| Compound | System | Functional | Remark | Result |
|---|---|---|---|---|
| bare cubic TaN(100), distorted | pentakis(dimethylamido)tantalum adsorbed on a full inhibitor layer of acetic acid (bound by AcOH → C2H3O2* + ½ H2; 5.2 per nm²), less one molecule per cell,, 1.54 nm² cell | r2SCAN+rVV10 | the ideal slab's distortion is peculiar to this cell | shortest distance from the molecule's H to the surface's Ta 2.75 Å; height of the precursor's Ta above the undisturbed layer's top heavy atom 1.9 Å; net Bader charge of the adsorbed molecule 0.00 e |
| non-crystalline HfO2 with an areal fluorine density of 6.7 atoms nm⁻² | reaction F* + MoO2Cl2 → MoO2FCl2* (bound by one of its O in the place of that F), surface cell area 1.19 nm² | optB88-vdW//r2SCAN+rVV10 | r2SCAN+rVV10 missed its lab check on barriers; a lower path may exist; includes a rearrangement of the surface; one patch of a glass that a learned potential made; the slab has a lower form | activation barrier (from the adsorbed state) 1.11 eV |
| pristine Cu(111) | inhibitor layer of dichlorodimethylsilane (bound by SiMe2Cl2 → SiC2H6Cl* + Cl*), surface cell area 1.48 nm² | optB88-vdW//r2SCAN+rVV10 | r2SCAN+rVV10 missed its lab check on layers' densities and losses; this layer may not form | reaction energy per added molecule (from 0 to 0.7 per nm²) -0.75 eV |
| pristine W(110) | reaction C11H26NSi* → C8H17* + C3H9NSi* at a full inhibitor layer of (dimethylamino)dimethyl(octyl)silane (bound by SiMe2(nOct)(NMe2) → SiC11H26N* + CH3*; 1.3 per nm²), surface cell area 1.48 nm² | optB88-vdW//r2SCAN+rVV10 | r2SCAN+rVV10 missed its lab check on layers' densities and losses; an unconfirmed saddle; the saddle may be that of another motion | activation barrier 0.63 eV |
| clean TiN(100) surface | Mo(CO)6 adsorbed on a full inhibitor layer of trichloro(propyl)silane (bound by Si(nPr)Cl3 → SiC3H7Cl2* + Cl*; 1.7 per nm²), surface cell area 1.78 nm² | r2SCAN+rVV10 | not checked against measurements | molecular adsorption energy (negative if bound) -1.11 eV |
| a-SiO2 slab with 4.1 surface OH per nm² | reaction Mo(CO)6 → Mo(CO)5* + CO at a full inhibitor layer of (dimethylamino)dimethyl(octyl)silane (bound by SiMe2(nOct)(NMe2) + H* → SiC10H23* + C2H7N; 2.8 per nm²), surface cell area 1.45 nm² | optB88-vdW//r2SCAN+rVV10 | not checked against measurements; one patch of a glass that a learned potential made; the slab has a lower form | reaction energy (from the separated reactants to the adsorbed products) 1.91 eV |
| ruthenium (0001) with 100% of its fcc hollows filled by adsorbed H | methoxo(methyl)bis(methylcyclopentadienyl)hafnium adsorbed, surface cell area 1.01 nm² | transition-state theory on rev-vdW-DF2//r2SCAN+rVV10 | not checked against measurements; another reaction may be faster; crowded by its periodic images | Arrhenius activation energy of molecular desorption (250 °C) 0.65 eV; log10 of the rate constant of molecular desorption in s⁻¹ (150 °C) 10.8; log10 of the rate constant of molecular desorption in s⁻¹ (250 °C) 12.3 |
| bare Mo(110) | reaction C11H19O2* + H2 → Hthd + H* at a full inhibitor layer of 2,2,6,6-tetramethyl-3,5-heptanedione (enol) (bound by Hthd → C11H19O2* + ½ H2; 1.3 per nm²), 1.54 nm² cell | rev-vdW-DF2//r2SCAN+rVV10 | r2SCAN+rVV10 missed its lab check on layers' densities and losses; a higher saddle may lie on the way | transition-state energy (relative to the separated reactants) 0.71 eV; largest barrier from a minimum on the path itself 1.39 eV |
| amorphous Si2N2O (1.7 NH2/nm², 3.4 OH/nm², 3.4 NH/nm²) | bis(ethylbenzene)molybdenum adsorbed, 1.18 nm² supercell, gas pressure 10 Pa | transition-state theory on ωB97M-V//r2SCAN+rVV10 | not checked against measurements; one patch of a glass that a learned potential made; the slab has a lower form | log10 of the equilibrium fractional coverage by the intact molecule, ignoring reactions (250 °C) -4.5 |
| amorphous MoO3 with 4.1 OH per nm² (a model of molybdenum's native oxide) | reaction O-H* + Ru(EtCp)2 → O-Ru(EtCp)* + EtCpH (Ru(EtCp)2 = bis(ethylcyclopentadienyl)ruthenium) at a full inhibitor layer of butanethiol (bound by BuSH + OH* → C4H9S* + H2O; 4.1 per nm²), less one molecule per cell,, 1.46 nm² cell, gas at 10 Pa | transition-state theory on r2SCAN+rVV10 | not checked against measurements; a spectator ligand has slipped on or left its metal; from a constrained structure, not a true saddle; one patch of a glass that a learned potential made; with estimated vibrations | Arrhenius activation energy of the reaction from the adsorbed state (250 °C) 1.88 eV; log10 of the prefactor of the reaction from the adsorbed state in s⁻¹ (250 °C) 13.2; log10 of the rate constant of the reaction from the adsorbed state in s⁻¹ (250 °C) -4.9; log10 of the reaction probability per collision (250 °C) -14.7 |
| Si(100)-(2×1), with one NH2 and one H on each dimer, and every NH2 on the same side of the row | reaction Si-H* + Ru(dmbd)(CO)3 → Si-Ru(CO)3(dmbd·H)* (Ru(dmbd)(CO)3 = tricarbonyl(2,3-dimethylbutadiene)ruthenium), 1.18 nm² cell, gas at 10 Pa | transition-state theory on HSE06-D3(BJ)//r2SCAN+rVV10 | r2SCAN+rVV10 missed its lab check on sticking probabilities; the product can fall back, so it assumes a further step that takes 1 s; the saddle may be that of another motion; with estimated vibrations | log10 of the net rate per site in s⁻¹, ignoring competing reactions (150 °C) -12.1; log10 of the net rate per site in s⁻¹, ignoring competing reactions (250 °C) -11.5; log10 of the net rate per site in s⁻¹, ignoring competing reactions (350 °C) -12.0; log10 of the net rate per site in s⁻¹, ignoring competing reactions (450 °C) -12.4 |